Computed values

monoclinic Lu2Sc4SiS5 (Cm, No. 8) | r²SCAN | ratio of the second-greatest to the greatest of the three principal plasma energies: 1 | share of sunlight that a flat surface absorbs: 46 % | transmittance of daylight through a film 200 nm thick: 1 % | plasmonic quality −ε1/ε2 at 555 nm: 0.00 | reflectance at 555 nm: 24 % | contrast of the reflectance between polarisations at 555 nm: 2 points